Calculated properties

Formula & Symmetry & Method & ΔE_hull [meV per atom] & Atomisation energy per atom [eV per atom] & Mass per unit volume [g cm⁻³] & ΔHf (incl. SOC) [eV per atom] \\
\hline
Ag5PaS5 & #12 & r2SCAN meta-GGA & 20 & 3.86 & 6.87 & -0.636 \\
Sb3SeI7 & P3m1 & r²SCAN+rVV10 & 16 & 2.28 & 5.21 & -0.336 \\